DFT results

crystal & symmetry & system & theory & remark & result \\
\hline
MnAu$_{14}$Ge & Amm2, no. 38 & neutral manganese-on-gold antisite (site 6 of 7), 32-atom supercell & vdW-DF-C09 & - & density of states within about 0.4 eV of the Fermi level 0.391 states/eV per atom; spin polarisation near the Fermi level -14.80 %; net spin moment of the cell 12.45 μB; largest spin moment on one atom 4.217 μB \\
Pb3CdSn2Te6 & Pm & - & DFT-HSE06 & - & density of states within about 0.4 eV of the Fermi level 0.052 states/eV per atom \\
V$_{2}$Cr$_{3}$ & I4/mmm, no. 139 & tin dopant on a vanadium site, 1 in every 10 substituted & DFT-r2SCAN & - & density of states within about 0.4 eV of the Fermi level 0.870 states/eV per atom \\
MoCrC & P3m1, no. 156 & neutral chromium vacancy, 27-atom supercell & DFT (LDA) & - & density of states within about 0.4 eV of the Fermi level 0.681 states/eV per atom \\
Y$_{2}$Ru$_{2}$BSi$_{2}$ & C2/m, no. 12 & gallium dopant on a boron site, 1 in every 4 substituted & BEEF-vdW & - & density of states within about 0.4 eV of the Fermi level 0.463 states/eV per atom \\
Hf$_{3}$GeN$_{2}$ & P6$_{3}$/mmc, no. 194 & neutral hafnium self-interstitial, 48-atom supercell & DFT-r2SCAN & - & density of states within about 0.4 eV of the Fermi level 0.307 states/eV per atom \\
PbSi$_{2}$ & P3m1, no. 156 & - & DFT-PBEsol & - & density of states within about 0.4 eV of the Fermi level 0.160 states/eV per atom \\
Sr$_{2}$Rh$_{2}$GeSi & P4mm, no. 99 & neutral strontium vacancy (next to 4 Rh and 4 Si), 24-atom supercell & DFT-HSE06 & - & density of states within about 0.4 eV of the Fermi level 0.446 states/eV per atom \\
TiCo$_{2}$Ni$_{3}$Al$_{4}$ & P4mm, no. 99 & - & AM05 & - & density of states within about 0.4 eV of the Fermi level 0.672 states/eV per atom \\
La$_{4}$HfZrRu$_{2}$As$_{4}$O$_{4}$ & I$\bar{4}$2m, no. 121 & - & DFT-PBEsol & - & density of states within about 0.4 eV of the Fermi level 0.275 states/eV per atom; energy of mixing from La2ZrRuAs2O2 and La2HfRuAs2O2 in the P-4m2 structure -0.095 meV/atom \\
IrZnGa$_{4}$ & I4/mcm, no. 140 & neutral iridium vacancy, 24-atom supercell & HSEsol+SOC & - & density of states within about 0.4 eV of the Fermi level 0.330 states/eV per atom \\
TaSi$_{2}$ (tantalum disilicide) & P3$_{2}$12, no. 153 & copper dopant on a silicon site, 1 in every 18 substituted & WC & - & density of states within about 0.4 eV of the Fermi level 0.272 states/eV per atom \\
Mg4Co & C2/c & - & HSEsol & doubtful: the run may have ended in a false, metastable or unconverged electronic or spin state & density of states within about 0.4 eV of the Fermi level 0.336 states/eV per atom; spin polarisation near the Fermi level -15.35 %; largest spin moment on one atom 1.605 μB \\
FeCo$_{6}$NiPd & Cm, no. 8 & - & DFT-r2SCAN & - & density of states within about 0.4 eV of the Fermi level 0.804 states/eV per atom; spin polarisation near the Fermi level -67.38 %; largest spin moment on one atom 2.996 μB; energy of mixing from FeCo6Pd2 and FeCo6Ni2 in the C2/m structure 3.252 meV/atom \\
Zr2Sb & I4/mmm & - & DFT-HSE06 & - & density of states within about 0.4 eV of the Fermi level 0.534 states/eV per atom \\
Ca3Ir2Zn3 & Cmcm & - & DFT-PBEsol & - & density of states within about 0.4 eV of the Fermi level 0.402 states/eV per atom; shear modulus (Hill average) 24.52 GPa; Young's modulus (Hill average) 64.71 GPa; Poisson's ratio (Hill average) 0.320; longitudinal speed of sound in a polycrystal 3.612 km/s; transverse speed of sound in a polycrystal 1.861 km/s \\